C_N (site 2 of 3) in AlB6N7 (space group R3, rhombohedral) (1 of 28 replaced) was studied in HSE06@PBE, where its calculated energy gap between occupied and unoccupied states equals 2.338 eV, its net spin magnetic moment per cell equals 1 μ_B and its max. atomic spin moment ms equals 0.210 μ_B.
Within HSE06@PBE, a (001)-oriented film of MgS (about 10 Å thick, with calcium in place of the outermost magnesium) is found to have a calculated lowest direct bandgap of 3.901 eV.
InAlS3 (space group R3c) was studied in PET-OMat-S (machine-learned potential), where its shear modulus (VRH average) equals 34.66 GPa, its Hill-averaged Young's modulus equals 90.79 GPa, its elastic stiffness c11 equals 138.1 GPa, its elastic stiffness c12 equals 65.75 GPa, its elastic stiffness c13 equals 46.20 GPa and its elastic stiffness c33 equals 127.0 GPa.
A (001)-oriented film of In (about 7 Å thick, with nickel in place of the outermost indium) was studied in DFT-LDA, where its DOS within ~0.2 eV of EF equals 1.188 states/eV per atom and its max. atomic spin moment ms equals 0.000 μ_B.